First-principles data

Crystal & Space group & Case & Theory & Remark & Result \\
\hline
cubic GaAs & - & N at an interstitial site (N$_\text{i}$), net spin 1 μB at charge 0 and 0 μB at charge -1 & HISS & such values missed their lab check & emission FWHM at 0 K for electron capture in charge state 0 0.08 eV; emission bandwidth at 0 K for hole capture by a center of charge -1 0.16 eV \\
subsurface interstitial F under the Al-terminated θ-CuAl2(001) surface & - & 1.4 F atoms/nm², most stable site 2.15 to 5 Å deep & r2SCAN+rVV10 on rescaled rev-vdW-DF2 geometries & the same calculation in rev-vdW-DF2 missed its lab check on pure metals & F absorption energy relative to gas-phase HF − ½ H$_{2}$ (negative = exothermic) -0.51 eV \\
a-HfO$_{2}$ on a-InGa$_{3}$Zn$_{2}$O$_{8}$ & - & Hf atom (bonded to 6 O at 2.01 to 2.31 Å and 2 F at 2.24 to 2.52 Å; bonded to the added F; 0.2 Å into the amorphous HfO2 from the interface) at an O vacancy with added 2 F (charge 0; 1.4 Å into the amorphous HfO2 from the interface) in a stack & HSE06 ΔSCF & atoms' shifts narrowly missed their lab check; one small model of the interface; includes a wider rearrangement of the stack; the frozen core made Hf's shifts 21% too large in test molecules & ΔE$_{B}$(Hf 4f) relative to the same atom in the defect-free system 0.32 eV \\
Bi-doped Si$_{3}$Ge (P-4m2, 3.12% of Ge sites substituted, 3.8×10²⁰ cm⁻³) & - & ordered alloy, periodic array of neutral dopants, at the undoped r2SCAN lattice, no spin-orbit coupling & r²SCAN & not checked against measurements; the Fermi level is uncertain; the sampled k-points may miss some valleys & E$_{F}$ − E$_{C}$ 0.327 eV \\
Ge & Fd-3m & C_Ge at the perfect screw dislocation, Burgers vector 1/2⟨110⟩, line along ⟨110⟩, core structure: glide set, reconstructed with a double period, one defect per 16.1 Å of line & r²SCAN & this method missed its lab check in Si; the clean dislocation would itself be charged & defect–dislocation binding energy for q = 0, positive for attraction 0.28 eV \\
monoclinic HfO$_{2}$ & P2$_{1}$/c & Lu–Cu defect pair (Lu$_\text{Hf}$–Cu$_\text{i}$), charge +1, spin 1/2, about C1 symmetry, nucleus: O with 1 Cu at 1.91 Å and 3 Hf at 2.13 to 2.19 Å, 1.91 Å from the atom with the most spin & HSE & - & isotropic hyperfine parameter a for ¹⁷O -33.1 MHz; A$_{dip}$(¹⁷O) (A∥ = A$_{iso}$ + 2A_dip) -16.7 MHz; C$_{Q}$(¹⁷O) -3.18 MHz; EFG asymmetry parameter η 0.51; Voronoi spin population of the atom 0.091 electrons; s-orbital spin population in the atom's PAW sphere 0.004 electrons \\
AlF$_{3}$/Rh(100) adsorption system & - & - & rev-vdW-DF2 & - & ΔE$_{ZPE}$ upon adsorption 0.01 eV; total net Bader charge summed over the adsorbate atoms -0.07 e; adsorption-induced work function shift Δφ for a surface area of 1.16 nm² per adsorbate 0.72 eV; highest harmonic wavenumber of the adsorbate 819 cm^-1 \\
amorphous InGaZnO_x (In/Ga/Zn molar ratio 1/3/2) & - & O atom (bonded to 2 In and 2 Ga; 3.02 Å from the defect) at an O vacancy (charge 0; the missing O was bonded to 2 Ga and 1 Zn; nearest metals Ga at 1.5 Å, Ga at 1.5 Å, Zn at 2.0 Å, Ga at 2.9 Å and Zn at 3.5 Å) & LAK on r2SCAN geometries & such values missed their lab check; a learned potential made the glass & ¹⁷O quadrupolar coupling constant C_Q -3.62 MHz \\
Ga-Zn-O in the amorphous phase (Ga:Zn at. ratio 1:1) & - & O atom (bonded to 1 Ga and 3 Zn; 3.00 Å from the defect) at an O vacancy holding one H (charge -1; as H on metal; the missing O was bonded to 2 Ga and 1 Zn; nearest metals Zn at 1.7 Å, Ga at 1.7 Å, Ga at 2.1 Å, Zn at 3.4 Å and Ga at 3.5 Å) & HSE06 on r2SCAN geometries & such values missed their lab check; a learned potential made the glass; metals trap two of the electrons & ¹⁷O quadrupolar coupling constant C_Q 3.02 MHz \\
ordered Mg$_{0.25}$Zn$_{0.75}$Se & P-43m & Ir dopant on a Mg site (IrMg), an ordered alloy & r²SCAN & - & nearest-neighbor Ir-Se distance (charge state +3) 2.38 Å; off-center displacement of Ir (charge state +3) 0.03 Å; nearest-neighbor Ir-Se distance (charge state +2) 2.41 Å; off-center displacement of Ir (charge state +2) 0.10 Å; nearest-neighbor Ir-Se distance (charge state +1) 2.44 Å; off-center displacement of Ir (charge state +1) 0.01 Å \\
magnesium-doped tetragonal ZrO$_{2}$ (P42/nmc), 3.12% of cation sites, with O vacancies on 1.56% (compensating) plus 3.12% (uncompensated) of O sites & - & stress-free, one quasi-random Zr31MgO61 cell & r2SCAN+rVV10 & not checked against measurements & smallest pseudocubic lattice constant 5.074 Å; intermediate pseudocubic lattice parameter 5.074 Å; maximum pseudocubic lattice parameter 5.176 Å \\
CoAl & Pm-3m & in uniaxial strain normal to (111), lateral lattice held & r²SCAN & run without spin, though a magnetic state lies lower at the highest stress & deformation energy ΔE at 18% strain in tension 286.0 meV/atom; deformation energy ΔE at 21% strain in tension 360.3 meV/atom; deformation energy ΔE at 24% strain in tension 436.6 meV/atom; deformation energy ΔE at 27% strain in tension 513.6 meV/atom; deformation energy ΔE at 30% strain in tension 590.8 meV/atom; deformation energy ΔE at 33% strain in tension 667.6 meV/atom \\
the reaction SiCl4* → SiCl3* + Cl* on Ni-terminated δ-Ni2Si(100) (axes b < a < c) precovered with 3.8 SiCl per nm² & - & 1.05 nm² cell & harmonic transition-state theory on r2SCAN+rVV10//rev-vdW-DF2 & the same calculation in rev-vdW-DF2 missed its lab check on clean surfaces' barriers; any barrier to entering the layer is left out; the saddle is mainly another motion than the bond's breaking & log10 of the reactive sticking coefficient at 300 °C, neglecting site blocking by the layer 0.0 \\
zinc-blende InP & F-43m & Pd on In's site, net spin 3 μB at charge 0 and 2 μB at charge -1 & HSE06 + one-dimensional multiphonon theory & the spin is unsure; other routes probably dominate; such values missed their lab check badly, and real capture can be far faster & direct non-radiative multiphonon capture cross-section for holes at room temperature, defect initially in charge state -1 4.9e-19 cm²; direct non-radiative multiphonon capture cross-section for holes at 150 K, defect initially in charge state -1 9.4e-21 cm²; direct non-radiative multiphonon capture cross-section for holes at 450 K, defect initially in charge state -1 6.9e-18 cm²; direct multiphonon rate coefficient for hole capture at room temperature into the defect with initial charge q = -1 6.9e-12 cm³/s; local Arrhenius activation energy of the cross-section for capturing a hole at charge -1, near 300 K 0.17 eV \\
amorphous InGaZnO_x (In/Ga/Zn molar ratio 4/1/1) & - & O atom (bonded to 2 In and 1 Ga; 3.49 Å from the defect) at an O vacancy (charge 0; the missing O was bonded to 3 In; nearest metals In at 1.5 Å, In at 2.3 Å, In at 2.8 Å, In at 3.8 Å and In at 3.9 Å) & HSE06 on r2SCAN geometries & such values missed their lab check; a learned potential made the glass; includes a lasting rearrangement of the glass & ¹⁷O quadrupolar coupling constant C_Q 4.24 MHz \\
gas-phase ligand-exchange intermediate (reactants IrCl3 + SiH(CH3)3, products IrHCl2 + SiCl(CH3)3) & - & triplet, whose only reacting bonds are the old Ir-Cl and the new Ir-H & ωB97M-V//ωB97X-D3(BJ) & not checked against measurements; strong spin-orbit coupling is left out & enthalpy at 298 K with respect to the infinitely separated reactants -132.5 kJ/mol \\
2H-AlN & - & B–H defect pair (B$_\text{Al}$–H$_\text{i}$), charge 0, spin 1/2, about Cs symmetry, nucleus: N with 1 B at 1.60 Å and 3 Al at 1.92 to 1.93 Å, 1.6 Å from the atom with the most spin, mean of 2 alike & r2SCAN on HSE06 geometries & this charge is never the stable one; in a test radical the isotropic part was over 25% off the all-electron value & a$_{iso}$(¹⁴N) 11.8 MHz; nitrogen-14 anisotropic hyperfine parameter (A∥ − a)/2 2.52 MHz \\
vacuum-separated ZrO$_{2}$ (101) slab containing 6 cation planes and constructed from the tetragonal structure (space group P42/nmc) & - & indexed on a 3.6 × 3.6 × 5.2 Å cell, with 2 H2O taken up on each face, doped with 1 Sr for Zr and 1 O vacancy per 45 Å² cell, dopants in the outermost cation layer & one-shot HSE06 on r2SCAN+rVV10 orbitals and geometries & the same calculation in r2SCAN+rVV10 missed its lab check; includes a rearrangement of a face with the dopants in the middle & segregation energy relative to the film centre, negative if favourable -1.746 eV per Sr \\
OsSi & Pm-3m & freestanding [111]-oriented nanowire, 0.87 nm in diameter,, 24 atoms per repeat, as Os12Si12 & RPBE on rescaled r2SCAN geometries & this method missed its lab check on elements' work functions & workfunction ϕ 4.80 eV \\
initially bare Cu(111), then modified (added Cl: 13.7 per nm²) & - & recoil ejection of Cu from the surface, kick along the outward normal to the Cu atom, which has 4 Cu-Cl bonds to the surface and lies 1.10 Å below the highest atom, 0.66 nm² cell at 0 K & r²SCAN & this method missed its lab check on differences between elements' cohesive energies & energy to remove a neutral Cu atom to infinity without relaxation 5.25 eV \\
hydrolytic cleavage of the silicon–oxygen bond of the SiO$_{2}$ model compound Si(OSiH$_{3}$)F$_{2}$-OSiH$_{3}$ by H2O in an aqueous medium & - & 1 further explicit water, in pure water, an alternative to the lowest path found, associative path & ωB97M-V/SMD//B3LYP-D4 & this method missed its lab check & Gibbs free energy barrier at 25 °C (largest rise from the reactants or any preceding minimum) 74.6 kJ/mol \\
single As vacancy near where HfO$_{2}$ meets the Ga-terminated (001) face of GaAs & - & 7.6 Å into the GaAs from interface 1, the upper cation-terminated (001) face of GaAs against HfO2, at a site bonded to 4 Ga & HSE & one site in one model & net spin polarization N↑ − N↓ in charge state 0 1 μB; shortest Ga-Ga distance across the vacancy in charge state 0 2.79 Å; Hirshfeld spin population of the most spin-polarized atom, Ga, charge state 0 0.33 μB \\
clean W(110) surface & - & C atom (bonded to 2 H and 2 C) of intact adsorbed butanal, coverage 0.88 per nm² & r2SCAN on r2SCAN+rVV10 geometries & - & Bader effective charge of carbon in the ground state 0.10 e; Bader charge on core-ionised C, counting the hole's positive charge -1.06 e; screening electrons gained by the adsorbate with the core hole (Bader count, which overstates charge transfer) 0.45 \\
tetragonal SrTiO$_{3}$ & I4/mcm & Cr dopant on a Ti site (CrTi), charge -1, spin 3/2, about C1 symmetry, nucleus: Ti with 6 O at 1.91 to 2.02 Å, 3.88 Å from the atom with the most spin, mean of 3 alike & DD-PBE0 on HSE06 geometries & some of the distortion may be the host's own; its structure isn't quite that of the measured centre & Voronoi spin population of the atom 0.013 electrons \\
the reaction cyclo[C(CHCH2)CHCHCHCH]* → cyclo[C(CHCH2)CCHCHCH]* + H* on Al-terminated NiAl(100) & - & - & optB88-vdW//rev-vdW-DF2 & not checked against measurements & ΔE$_{rxn}$ (species adsorbed separately) 0.21 eV \\
an N vacancy with added 2 H near the interface of Al2SiO5 on GaN(0001) & - & 1.5 Å into the GaN from interface 1, the Ga face, (0001), of GaN against Al2SiO5 & HSE & one site in one model; this method missed its lab check & isotropic Ga-69 hyperfine coupling constant of the atom with the largest spin density, charge state +2 3486.7 MHz \\
O2 adsorbed on Ir(211) precovered with 9.1 O per nm² & - & 1.09 nm² cell & rev-vdW-DF2 & this method missed its lab check on clean surfaces; the layer rearranges into a higher form than its reference, and a lower one may exist; the layer has a lower arrangement that the search missed; the search may have missed a lower arrangement of the layer & adsorption energy ΔE$_{ads}$ (exothermic negative) -1.08 eV \\
α-cristobalite SiO2(101) with 4.9 single silanols per nm² & - & C atom (in C4H12N2P; bonded to 3 H and N; one of 4 alike) of the adsorbed product of the step O-H* + P(NMe2)3 → O-P(NMe2)2* + HNMe2, coverage 0.61 per nm² & PBEsol ΔSCF on r2SCAN+rVV10 geometries & its lab check passed, but had no case like this; the product may have lower forms & C 1s core-level binding energy (CLBE, from the surface's pre-adsorption vacuum level, aligned to one measured peak) 291.47 eV \\
the reactant complex of the gas-phase abstraction Co(acac)2 + Cl → Co(CH3C(O)CHC(CH2)O)(acac) + HCl & - & quintet; acac: acetylacetonate & ωB97X-D3(BJ) & - & r(C–H) of the scissile bond 1.10 Å; Mayer bond order for the carbon–hydrogen bond that undergoes cleavage in the reaction 0.95; Cl–H separation for the bond created by the reaction 4.64 Å; Cl-H Mayer bond order (bond formed by the reaction) 0.00 \\
layered hexagonal (held flat) AlN with Ca on 16.7% of the cation sites and Si on 16.7% of the cation sites & - & clamped to the wurtzite phase's (0001) plane at +1% biaxial strain, one quasi-random Al32Ca8Si8N48 cell & r2SCAN+rVV10 & - & N effective coordination number 3.1; average length of bonds to N 1.836 Å \\
interstitial O near the a-HfO$_{2}$/a-Al$_{2}$O$_{3}$ interface & - & 1.5 Å into the amorphous Al2O3 from interface 1, bonded to 2 O at charge +2, bonded to 2 Al + 1 Hf at charge -2 & HISS & one site in one model; a metastable level in HSE06; not converged with the cell's size; the same calculation in HSE06 missed its lab check & E$_{t}$ − E$_{v}$ (0/-1), a-HfO$_{2}$ 3.41 eV; E$_{t}$ − E$_{v}$ (-1/-2), a-HfO$_{2}$ 1.62 eV \\
Ti interface diffusion at the Rh(111) ∥ TaN(0001) CSL interface (WC-type TaN, Ta termination) & - & matched at 16:13 surface cells, rotated by 13.9°, TaN strained by 1.5% and 1.5% & GGA-PBEsol & the same calculation in r2SCAN missed its lab check; an idealized interface & migration energy of the Ti–vacancy pair on Rh sites along [-101] 1.85 eV; migration energy of the Ti–vacancy pair on Rh sites along [1-21] 1.85 eV \\